DFT results

r²SCAN+rVV10 with HSE06 band edges predicts that rhombohedral MoS₂(0001) with a monoclinic MoO₂(010) overlayer (remark: this method failed a lab check: a barrier's change between two metals on one substrate) has an electron barrier of 0.57 eV and a hole barrier of 0.84 eV. r²SCAN+rVV10 with HSE06 band edges gives rhombohedral NiTiO₃(10-11) on a tetragonal Zr₃GeO₈(001) substrate a valence offset (film less substrate) of 1.01 eV and a conduction offset (film less substrate) of -0.54 eV. r²SCAN+rVV10 gives cubic TiN(100)/fcc Co(111) a work of separation of 2.45 J/m², a shortest distance across of 2.04 Å and a contact potential of -2.34 eV. r²SCAN+rVV10 predicts that I-42m Cu2ZnGeS4(001) on Fm-3m Cs2PbCl6(100) has a work of separation of 0.30 J/m², a shortest distance across of 2.27 Å and an interface dipole of 0.16 eV. a dielectric-dependent hybrid + SOC gives β-AlIn0.5Ga0.5O3/β-Al0.25Ga1.75O3 on β-Al0.25Ga1.75O3(010) (remark: this method failed a lab check: barrier for holes) a hole barrier from the first layer into the second of -0.082 eV. r²SCAN predicts that crystalline Mo₃HfN₄ on an Al₂O₃ substrate, with 2 interfacial O atoms per nm² (remark: a learned potential made the glass) has a work function of the parted electrode of 4.968 eV and a unrelaxed work of separation of 3.209 J/m². r²SCAN+rVV10 predicts that cubic BN(110)/cubic NiAl(110) (remark: this method missed its lab check) has a static permittivity of the film along the normal of 7.14. r²SCAN+rVV10 with HSE06 band edges gives a CuZn(110)/brookite-structured TiO₂(001) stack an electron barrier of 0.55 eV.